Calculated properties

With CCSD(T)//ωB97X-D3(BJ), we obtain for the gas-phase reaction BHBr2 + H2 → BH2Br + HBr (remark: the same calculation in ωB97M-V missed its lab check on activation energies; its basis overbinds saddles with such heavy atoms, so the barrier is probably too low) an activation enthalpy at 298 K (from separated reactants, singlet path) of 124.9 kJ/mol.

Calculations on a free-standing (101) film of 6 cation layers cut from tetragonal (P42/nmc) Hf0.5Zr0.5O2 (indexed on a 3.6 × 3.6 × 5.2 Å cell, Hf and Zr in alternate planes, bare, doped with 1 Si for Hf per 45 Å² cell, dopants in the outermost cation layer) with PBEsol on r2SCAN+rVV10 geometries (remark: the same calculation in r2SCAN+rVV10 missed its lab check; the doped film is only metastable) yield a segregation energy from the film's middle (negative if favorable) of -0.201 eV per Si.

Calculations on an ordered monolayer of the carboxylic acid C12H24O3 (R-COOH → RCOO* + ½ H2, R = 11-hydroxyundecyl) on pristine Ni(111) (grafting density 5.5 molecules/nm², 2 per simulation cell) with rev-vdW-DF2 (remark: this kind of calculation missed its lab check; such changes were mostly too negative) yield a change in work function on coating of -1.70 eV.

With PBEsol on HSE06 geometries, we obtain for the complex formed by a substitutional Mg impurity at the In site and a substitutional Zr impurity at the In site in c-indium oxide (charge +1, spin 1/2, on the In site with 6 O at a mean 2.18 Å and the In site with 6 O at a mean 2.19 Å, about C1 symmetry, nucleus: In with 5 O at 2.09 to 2.19 Å, 2.58 Å from the atom with the most spin) a quadrupole coupling eQVzz/h of ¹¹⁵In of 129 MHz and a net spin on the atom (in its Voronoi cell) of -0.001 electrons.

Calculations on interstitial Zn at a vacancy Frank partial dislocation in Si (silicon) (Fd-3m, No. 227) (Burgers vector 1/3⟨111⟩, line along ⟨110⟩, fault plane (111), core structure: 5/7 ring, with every atom fourfold, one defect per 15.4 Å of line) with dielectric-dependent r2SCAN hybrid on r2SCAN geometries (remark: the same calculation in r2SCAN missed its lab check) yield a binding energy to the dislocation (positive if they attract, Fermi level at mid-gap, charge 0 at the core and +1 in the bulk) of 1.46 eV.

With harmonic transition-state theory on RPBE//rev-vdW-DF2, we obtain for the reaction NH3* → NH2* + H* on Rh(211) precovered with 5.6 Cl per nm² (1.07 nm² cell) (remark: the barrier may be too high, as the path starts above the reactants' lowest state; the layer rearranges into a higher form than its reference, and a lower one may exist) a log10 of the forward rate constant in s⁻¹ (200 °C) of -4.5, a log10 of the forward rate constant in s⁻¹ (300 °C) of -1.5, a log10 of the forward rate constant in s⁻¹ (400 °C) of 0.7 and a log10 of the backward rate constant in s⁻¹ (300 °C, per site at unit coverages) of 5.0.

With ωB97M-V//r2SCAN+rVV10, we obtain for SiH3(NiPr2)/hexagonal La2O3(0001) (clean) (molecularly adsorbed at 0.83 per nm²) (remark: not checked against measurements) an adsorption energy (negative if bound) of -1.17 eV.

Calculations on the reaction [Rh(H2O)6]³⁺ + CH2N5⁻ ⇌ [Rh(CH3N5)(OH)(H2O)4]²⁺ + H2O in aqueous solution (ligand, in any protonation state: 5-aminotetrazolate) with r2SCAN-D4/SMD//B3LYP-D4 with 12 explicit outer waters (remark: the same calculation in ωB97M-V/SMD missed its lab check; the method's mean absolute error on like measurements is 2.9 log units) yield a log10 of the binding constant at 25 °C of 12.7.

With HSE06 ΔSCF on r2SCAN geometries, we obtain for an O atom (neighbours Ga at 1.81 Å (which has 4 O), Ga at 1.88 Å (5 O), In at 2.16 Å (5 O); 2.51 Å from the defect) at an O vacancy holding one H (charge -1; as H on metal; the missing O was bonded to 1 In and 2 Ga; nearest metals Ga at 1.3 Å, Ga at 2.0 Å, In at 2.2 Å, Ga at 3.5 Å and Ga at 3.6 Å) in amorphous oxide of In and Ga in the atomic ratio 1:5 (remark: not checked against measurements; a learned potential made the glass; metals trap two of the electrons, and in HSE06 such forms are almost never as stable as charge +1; without the cell's charged background, about 0.2 eV higher per unit of positive charge) a core-level O 1s binding-energy shift (relative to its element's mean in the defect-free film) of -0.52 eV.

Calculations on a substitutional Os impurity at the Mo site in Mo2C (dimolybdenum carbide) (Pbcn, No. 60) with r²SCAN yield a Bader charge of Os of -0.05 e, a magnetic moment of Os of 0 μB, a relaxation volume of -1.4 Å³ and a shortest Os-C distance of 2.07 Å.

Calculations on a Zn atom (bonded to 4 O at 1.98 to 2.04 Å) (the lower in coupling of 2 such) in amorphous oxide of In and Zn in the atomic ratio 1:2 (undefected host, quenched structure no. 7) with r2SCAN with semicore states (remark: such values missed their lab check; a learned potential made the glass) yield a quadrupole coupling C_Q of ⁶⁷Zn of -15.1 MHz.

Calculations on H interstitial defect in a low-density amorphous InGaZnO4 network (5.53 g cm⁻³) (168-atom model no. 6, EF = E_CBM, chemical potential from ½H2) with HISS (remark: a learned potential made the glass; not checked against measurements) yield a formation energy at the most stable site (charge +1) of -0.60 eV.

With HSE06, we obtain for the complex formed by a substitutional Mn impurity at the Ga site and a substitutional Si impurity at the Ga site in wurtzite gallium nitride (P63mc, No. 186) (charge 0, spin 5/2, about Cs symmetry, nucleus: Ga with 4 N at 1.90 to 2.03 Å, 3.17 Å from the atom with the most spin, mean of 2 alike) (remark: the isotropic part lacks core polarization) a principal ⁶⁹Ga hyperfine value (smallest in size) of 8.05 MHz, a principal ⁶⁹Ga hyperfine value (middle in size) of 8.82 MHz and a principal ⁶⁹Ga hyperfine value (largest in size) of 10.3 MHz.

Calculations on the complex formed by a substitutional Lu impurity at the Hf site and a substitutional Zr impurity at the Hf site in baddeleyite-type hafnium oxide (charge 0, spin 1/2, about C1 symmetry, nucleus: Hf with 7 O at 2.04 to 2.20 Å, 2.11 Å from the atom with the most spin) with PBEsol on HSE06 geometries yield a net spin on the atom (in its Voronoi cell) of -0.011 electrons.

Calculations on the complex formed by a substitutional Ca impurity at the Ga site and the H interstitial in β-gallium oxide (lowest formation energy configuration for each q) with DD-r2SCAN (remark: the supercell may bias an open shell's anisotropy; not checked against measurements) yield a slope of the formation energy with tensile biaxial strain in the (001) plane (charge +1, Fermi level at the valence band top) of -279 meV/% and a slope of the formation energy with tensile strain under uniaxial stress along [100] (charge +1, Fermi level at the valence band top) of -89 meV/%.

With harmonic transition-state theory on r2SCAN+rVV10//rev-vdW-DF2, we obtain for the elementary step *SiH2Cl2 → *SiH2Cl + *Cl on Si-terminated C54-TiSi2(111) in the presence of 4.4 preadsorbed CH3CH(CH3)O per nm² (A = 1.36 nm²) (remark: the same calculation in rev-vdW-DF2 missed its lab check on clean surfaces' barriers; the layer has a lower arrangement that the search missed; the surface itself rearranges; counts from the reactant's rearranged layer; the top may be too high, as its layer is in a higher form than the reactant's; the search may have missed a lower arrangement of the layer; getting through the layer probably has a higher barrier) a log10 of the reaction probability per collision from the gas (300 °C, if the layer doesn't block it) of -14.2.

Calculations on the band of the Si-O stretch of OH bonded to Si (mixed with the motion of the slab's own bonds; bend of OH bonded to Si; the higher in wavenumber of 2 such; 6 modes per cell) at the reacting site after the step O-H* + MoOCl4 → O-MoOCl3* + HCl on hydroxylated (101) face of α-cristobalite SiO2 with 4.9 OH nm⁻² present as single silanols (simulation cell of 1.6 nm²) with r2SCAN+rVV10 (remark: the product may have lower forms) yield a mean length of the stretching bonds of 1.622 Å, a Cartesian force constant between the bond's two atoms (along the bond) of 27.8 eV/Å² and a share of the named motion in the band of 56 %.

Calculations on a surface Zn atom (bonded to 3 O, and to C of the adsorbate; 1.0 Å below the adsorbate-free surface's top heavy atom) beside reacted AlMe3 (split into C2H6Al (on O) and CH3 (on Zn)) on hydroxylated (0001) slab of wurtzite ZnO (bridging OH: 5.6 nm⁻²) (adsorbed at an areal density of 0.92/nm²) with PBEsol ΔSCF on r2SCAN+rVV10 geometries (remark: its lab check passed, but had no case like this; the slab has an unscreened polarization field; the slab's own field lowers the top's lines by roughly 0.2 eV against the substrate's; its calibration, in a metal, may not carry over; other products may be lower) yield a core-level Zn 2p3/2 binding energy (from the vacuum level of the adsorbate-free surface, calibrated to one measured line) of 1023.80 eV.

Calculations on antimony replacing nitrogen at the intrinsic stacking fault on the (111) plane in AlN (aluminum nitride) (F-43m, No. 216) (charge state 0, relative to its bulk site) with HSE06 on r2SCAN geometries (VASP) (remark: not checked against measurements) yield a site energy (0.3 Å from the fault's middle towards the anion face, in hexagonal stacking) of 0.363 eV, a site energy (2.2 Å from the fault's middle towards the cation face, in hexagonal stacking) of 0.116 eV and a site energy (4.7 Å from the fault's middle towards the cation face, in cubic stacking) of -0.139 eV.

With PBE0-D3(BJ) on r2SCAN+rVV10 geometries, we obtain for the reaction Si-O + NH3 → Si-NH2 + H-O of one molecule with one Si-O bond in vitreous La2Si2O7 (lowest of all such bonds tested) (remark: barely checked against measurements; a learned potential made the glass; probably about 0.2 eV too low, to judge by coupled cluster on molecules; the search is unsure in glasses with a metal; includes a lasting rearrangement of the glass) a transition-state energy (relative to the free gas and the empty glass) of 0.48 eV.

Calculations on the complex formed by a substitutional Ga impurity at the Hf site and a substitutional La impurity at the Zr site in ordered Hf0.5Zr0.5O2 (Pc, No. 7) (polar orthorhombic phase, Hf and Zr in alternate (001) planes, charge -1, spin 1/2, about C1 symmetry, nucleus: O with 1 Ga at 1.93 Å, 1 Zr at 2.10 Å, 1 O at 2.13 Å and 1 La at 2.43 Å, 2.13 Å from the atom with the most spin) with HSE06 (remark: this charge is never the stable one; the sign means little, as η is near 1) yield a quadrupole coupling eQVzz/h of ¹⁷O of -6.40 MHz and a field-gradient asymmetry η of 0.96.

Calculations on a substitutional Sn impurity at the Al site in AuAl2 (purple plague) (Fm-3m, No. 225) with PBEsol on r2SCAN geometries (remark: not checked against measurements) yield a solution energy (against bulk Sn and bulk Al) of 0.80 eV.

Calculations on the gas-phase oxidative addition of CH3CH2I to Ir(CH2CHCH2)(CO)3 to form Ir(CH2CHCH2)(C2H5)I(CO)3 with ωB97M-V//ωB97X-D3(BJ) (remark: this method missed its lab check on activation energies; backside and radical paths weren't searched) yield an activation enthalpy at 298 K (from separated reactants, singlet path) of 173.3 kJ/mol.

With HSE06, we obtain for the complex formed by a substitutional Ca impurity at the Al site and a substitutional Zn impurity at the Al site in α-alumina (charge -1, spin 1/2, about C1 symmetry, nucleus: Al with 6 O at 1.85 to 1.98 Å, 1.85 Å from the atom with the most spin) (remark: the isotropic part lacks core polarization) a principal ²⁷Al hyperfine value (smallest in size) of -12.5 MHz, a principal ²⁷Al hyperfine value (middle in size) of -14.5 MHz and a principal ²⁷Al hyperfine value (largest in size) of -15.2 MHz.

With RPBE on r2SCAN geometries, we obtain for a substitutional Be impurity at the Si site in RuSi (ruthenium monosilicide) (Pm-3m, No. 221) (element-rich limits at μi = μi(pure element) or where a vacancy formation energy reaches zero, other compounds neglected) (remark: not checked against measurements; may not be converged with the cell's size) a solution energy (Ru-rich, Be from bulk Be) of -0.84 eV and a solution energy (Si-rich, Be from bulk Be) of -0.37 eV.

With ωB97M-V/SMD//B3LYP-D4, we obtain for the first transition state in the aqueous cleavage of the B-O bond of B(OH)F-OSi(OH)3 (a cluster model of borosilicate glass) by two HF (3 further explicit waters, etchant at 1 mol/L, its parts already together, associative path; at this point: B-F forms and H transfer) a B-O Wiberg bond order (bond to the leaving group) of 0.97, an intrinsic atomic orbital charge on the central B of 1.03 e, an intrinsic atomic orbital charge on the leaving O of -0.87 e and a B-F Wiberg bond order (forming bond) of 0.19.

With r²SCAN, we obtain for an O atom (neighbours Zn at 1.93 Å (which has 4 O), In at 2.14 Å (5 O), In at 2.16 Å (6 O), In at 2.47 Å (5 O); 2.23 Å from the defect) at an O vacancy holding one H (charge -1; as H on metal; the missing O was bonded to 3 In and 1 Zn; nearest metals In at 1.8 Å, In at 2.1 Å, Zn at 2.2 Å, In at 2.3 Å and Ga at 3.2 Å) in non-crystalline In–Ga–Zn oxide with [In]:[Ga]:[Zn] = 2:1:1 (remark: such values missed their lab check; a learned potential made the glass; it may ionize in a larger cell; metals trap two of the electrons, and in HSE06 such forms are almost never as stable as charge +1) a quadrupole coupling C_Q of ¹⁷O of -3.46 MHz and a field-gradient asymmetry η of 0.80.

Calculations on a short-circuited Rh(111)/Hf0.5Zr0.5O2(111)/Rh(111) capacitor with the film in the ferroelectric Pca2_1 phase (6 cation planes thick, ordered alloy, fcc Rh strained to fit the film, abrupt single-domain model, polarization counted from cubic fluorite, with 1/2 O removed and 1/2 F added for each outermost cation at its top interface, polarized away from the top interface) with LDA on r2SCAN+rVV10 geometries (remark: not checked against measurements) yield an out-of-plane electric field in the film (negative if it opposes the polarization) of 2.6 MV/cm.

With DD-PBE0 on HSE06 geometries, we obtain for the complex formed by a substitutional Mg impurity at the Si site and a substitutional P impurity at the Si site in 4H-silicon carbide (4H polytype, charge +1, spin 1, on the quasi-cubic site of Si and the quasi-cubic site of Si, about C1 symmetry, nucleus: Si with 4 C at 1.85 to 1.88 Å, 1.85 Å from the atom with the most spin) a net spin on the atom (in its Voronoi cell) of 0.003 electrons.

With RPBE//rev-vdW-DF2, we obtain for the reaction Cu(dmap)2* → Cu(dmap)* + dmap* on Al-terminated θ-CuAl2(001) precovered with 5.5 C2H5 per nm² (1.83 nm² cell, dmap: 1-dimethylamino-2-propoxide) (remark: the surface itself rearranges; the layer rearranges into a higher form than its reference, and a lower one may exist; the clean surface was searched harder than the layer; the clean surface's value is doubtful) an energy of the transition state less that on the clean surface, both relative to the gas of 6.14 eV.

Calculations on InGaZnO4 (space group R3m) with 4% Ti substitution on the Zn sublattice (4.9×10²⁰ cm⁻³) (crystal with separate Ga and Zn layers, neutral dopants in a periodic supercell, undoped r2SCAN lattice parameters, without SOC) with TASK on r2SCAN geometries (remark: not checked against measurements) yield a Fermi level above the conduction band edge (undoped host with as many electrons in jellium) of 1.061 eV.

Calculations on the Ga interstitial in zinc-blende indium phosphide (in the most stable geometry along its diffusion pathway) with r²SCAN (remark: this method missed its lab check) yield an isotropic principal value of the elastic dipole (positive if it expands the crystal) (charge +3, Fermi level at the valence band top) of 11.1 eV.